At the DFT (r2SCAN) level, MoPt5Cu4 (P4/mmm) shows a density of states within about 0.4 eV of the Fermi level of 0.782 states/eV per atom.
According to DFT (LDA), substitutional aluminum on the lead site in PbO<sub>2</sub> (Pnma) (on 1 of 8 sublattice sites) has a density of states within about 0.4 eV of the Fermi level of 0.611 states/eV per atom.
At the DFT (PBEsol) level, the (111) surface of PuGe3 (Pm-3m) (7.2 Å film) (remark: not the ground state) shows a mean distance to the nearest neighbour of 2.820 Å, a distance between the film's outermost nuclei of 4.928 Å and a shortest distance between two atoms of 2.745 Å.
At the vdW-DF level, substitutional lutetium on the vanadium site in rutile VO<sub>2</sub> (on 1 of 8 sublattice sites) (remark: doubtful: it includes the strain energy of another functional's geometry) shows a substitution energy of -1.8 eV.
At the DFT (PBEsol) level, hexagonal NbSi<sub>2</sub>(11-20) surface (4.0-Å-thick slab) shows a surface energy of 2.3 J/m2.
According to hybrid DFT (HSE06), a neutral Zn-on-V antisite (7-fold site) in ZnV2O6 (Amm2) (36-atom cell) has a computed gap between filled and empty levels of 1.105 eV, a net spin moment of the cell of 3 μB and a largest spin moment on one atom of 1.689 μB.
At the PET-OMat-S (machine-learned potential) level, Pb<sub>3</sub>S<sub>2</sub>I<sub>2</sub> (C2/m) shows a volume of 37 Å³/atom.
At the mBEEF level, Co<sub>2</sub>GdB<sub>2</sub>(100) surface (I4/mmm) (8.8-Å-thick slab) (remark: doubtful) shows a computed band gap of 0.0 eV.
According to DFT (r2SCAN), the (101) surface of Rh5Zn (P4/mmm) (5.2 Å film) has a work function of 4.7 eV.
At the hybrid DFT (HSE06) level, substitutional silicon on the gallium site in GaRu<sub>4</sub>Zr<sub>3</sub> (R-3m) (on 1 of 4 sublattice sites) shows a density of states within about 0.4 eV of the Fermi level of 0.286 states/eV per atom.
According to hybrid DFT (HSE06), Sc<sub>3</sub>P<sub>2</sub>(010) surface (Pnma) (7.5-Å-thick slab) (remark: doubtful: it includes the strain energy of another functional's geometry) has a surface energy of 1.7 J/m2.
According to DFT (r2SCAN), FeCrNb<sub>4</sub>B<sub>4</sub> (P4/m) has a net magnetic moment of 0.2 μB/atom.
According to DFT (PBEsol), Al<sub>5</sub>CuRh<sub>4</sub> (P4/mmm) has a density of states within about 0.2 eV of the Fermi level of 0.240 states/eV per atom, a shear modulus (Hill average) of 101.8 GPa, a Young's modulus (Hill average) of 259.6 GPa, an elastic constant C11 of 319.0 GPa, an elastic constant C12 of 128.7 GPa and an elastic constant C13 of 139.3 GPa.
At the MACE-MPA-0 (machine-learned potential) level, In<sub>4</sub>Sr<sub>2</sub>Ba<sub>3</sub> (P-3m1) shows a bulk modulus of 20 GPa.
At the PET-OMat-S (machine-learned potential) level, AgZr<sub>2</sub>Sc<sub>6</sub> (P-62m) shows a shear modulus (Hill average) of 26.59 GPa, a Young's modulus (Hill average) of 70.02 GPa, an elastic constant C11 of 95.53 GPa, an elastic constant C12 of 56.37 GPa, an elastic constant C13 of 38.73 GPa and an elastic constant C33 of 114.3 GPa.
According to SG4, Mo<sub>2</sub>NbTa<sub>3</sub>(110) surface (P4/mmm) (9.1-Å-thick slab) has a computed band gap of 0.0 eV.